Calculated properties

Task: estimate the r2SCAN meta-GGA result for La2Zn3In (Fmmm).
Answer: indium electric field gradient (Vzz) 6.56 ×10²¹ V/m², In-site field-gradient asymmetry parameter 0.19, abs(CQ) for In 122 MHz and highest pure quadrupole resonance frequency of indium 20.3 MHz

Q: What does r2SCAN+U give for SrZnNi2F8 (Cmmm)?
A: The strontium electric field gradient (Vzz) is 6.26 ×10²¹ V/m², the Sr-site field-gradient asymmetry parameter is 0.43, the abs(CQ) for Sr is 46.2 MHz, the highest pure quadrupole resonance frequency of strontium is 7.58 MHz, the zinc electric field gradient (Vzz) is 3.49 ×10²¹ V/m² and the Zn-site field-gradient asymmetry parameter is 0.66.

Task: estimate the r2SCAN meta-GGA result for Ba6In2O (P21/c).
Answer: indium electric field gradient (Vzz) -2.77 ×10²¹ V/m², In-site field-gradient asymmetry parameter 0.59, abs(CQ) for In 51.7 MHz, highest pure quadrupole resonance frequency of indium 8.37 MHz, oxygen electric field gradient (Vzz) -0.22 ×10²¹ V/m² and O-site field-gradient asymmetry parameter 0.91

Task: estimate the r2SCAN+rVV10 result for La3Bi2Se (P-3m1).
Answer: bismuth electric field gradient (Vzz) 2.33 ×10²¹ V/m², Bi-site field-gradient asymmetry parameter 0.00, abs(CQ) for Bi 23.8 MHz, highest pure quadrupole resonance frequency of bismuth 3.97 MHz, selenium electric field gradient (Vzz) -3.11 ×10²¹ V/m² and Se-site field-gradient asymmetry parameter 0.00